DFT results

K₂TlInO₄ [No. 10], neutral In_Tl, 32-atom cell, chemical potentials of the pure elements
functional: r²SCAN+D3(BJ)-ATM
E_form: -2.6 eV

gersdorffite (nickel arsenic sulfide) [No. 198], neutral S_As, 24-atom cell, chemical potentials of the pure elements
functional: DFT (PBEsol)
E_form: 0.2 eV

RuGa2Al6 [P31m], neutral Al-on-Ga antisite, 27-atom cell, from the pure elements
functional: r²SCAN-L
remark: doubtful: it includes the strain energy of another functional's geometry
E_form: 0.1 eV

RbAg₃CdC₆N₆ [No. 149], neutral V_C, 34-atom cell, chemical potentials of the pure elements
functional: PET-OMat-S (machine-learned potential)
remark: doubtful: it relaxed to a cell whose proportions differ from the given one's by over 8%
E_form: 3.6 eV

Ba4PtPdBr2 [P2/m], neutral Ba vacancy (next to 3 Br, 1 Pd and 2 Pt), 32-atom cell, from the pure elements
functional: DFT (PBEsol)
E_form: 2.4 eV

hexagonal LaH₃O₃, neutral V_La, 28-atom cell, chemical potentials of the pure elements
functional: DFT (r2SCAN)
E_form: 15.2 eV

TiWB₂ [No. 38], neutral Ti_W, 28-atom cell, chemical potentials of the pure elements
functional: hybrid DFT (HSE06)
remark: doubtful: it includes the strain energy of another functional's geometry
E_form: -0.8 eV

ZrSnSe₄, neutral V_Se (site 2 of 3) in a sheet, 36-atom cell, chemical potentials of the pure elements
functional: DFT (r2SCAN)
E_form: 2.4 eV

Sr₂Pt₃PdAl₄ [No. 115], neutral V_Al (site 1 of 3), 30-atom cell, chemical potentials of the pure elements
functional: DFT (r2SCAN)
E_form: 2.1 eV

CoTi₂Si₂ [No. 127], neutral Co_Si, 30-atom cell, chemical potentials of the pure elements
functional: DFT (PBEsol)
E_form: 1.9 eV

Ca4Sb2S [I-42d], neutral Ca vacancy, 28-atom cell, from the pure elements
functional: MS1
remark: doubtful: it includes the strain energy of another functional's geometry
E_form: 2.9 eV

Sn2GeSi9 [P3m1], neutral Sn vacancy (next to 3 Ge and 1 Si), 48-atom cell, from the pure elements
functional: DFT (r2SCAN)
E_form: 1.7 eV

Ba2Ag6As5 [I4/mmm], neutral Ag vacancy (4-fold site), 26-atom cell, from the pure elements
functional: PET-MAD-S 1.6 (machine-learned potential)
E_form: 0.1 eV

La8Ge5As [I-4], neutral Ge vacancy (site 2 of 2), 28-atom cell, from the pure elements
functional: r²SCAN+SOC
remark: doubtful: it includes the strain energy of another functional's geometry
E_form: 3.1 eV

Pt₂CuAl₆ [No. 71], neutral Pt_Cu, 36-atom cell, chemical potentials of the pure elements
functional: DFT (PBEsol)
E_form: -2.1 eV

Zr3TiSeTe7 [P3m1], neutral Ti-on-Te antisite (site 2 of 7), 36-atom cell, from the pure elements
functional: HSE06+D3(BJ)
remark: doubtful: it includes the strain energy of another functional's geometry
E_form: 4.4 eV

CaScCu₂Ge₂ [No. 164], neutral Cu_Sc, 24-atom cell, chemical potentials of the pure elements
functional: DFT (PBEsol)
E_form: 2.7 eV

Pt₃Pd₂Zn₄ [No. 164], neutral V_Zn (next to 3 Pd, 4 Pt and 1 Zn), 36-atom cell, chemical potentials of the pure elements
functional: DFT (PBEsol)
E_form: 2.0 eV

LiNiSO₄F [No. 2], neutral Oᵢ, 32-atom cell, chemical potentials of the pure elements
functional: DFT (PBEsol)
E_form: 2.3 eV

Y₈CSe₃S₄ [No. 166], neutral V_Y (next to 3 S and 3 Se), 32-atom cell, chemical potentials of the pure elements
functional: MACE-MPA-0 (machine-learned potential)
E_form: 1.1 eV

Sc3Zn9Al2 [C2/m], neutral Zn vacancy (5-fold site), 28-atom cell, from the pure elements
functional: DFT (PBEsol)
E_form: 1.3 eV

Sc₄Rh₂CuZn [No. 166], neutral V_Sc (8-fold site), 32-atom cell, chemical potentials of the pure elements
functional: hybrid DFT (HSE06)
remark: doubtful: it includes the strain energy of another functional's geometry
E_form: 2.3 eV

Co9B2Si4 [I-42m], neutral Co vacancy (4-fold site), 30-atom cell, from the pure elements
functional: DFT (PBEsol)
E_form: 1.2 eV

Cu₄GaP₁₀ [No. 160], neutral V_Cu (6-fold site), 30-atom cell, chemical potentials of the pure elements
functional: SevenNet-l3i5 (machine-learned potential)
E_form: 0.7 eV